First-principles data

formula & space group & case & method & mean density of states in a window of roughly ±0.2 eV centred on E$_{F}$ [states/eV per atom] \\
\hline
Pd$_{6}$Ge$_{2}$Sb & P-62m & (10-10) surface, 18.5 Å film & GGA-PBEsol & 0.239 \\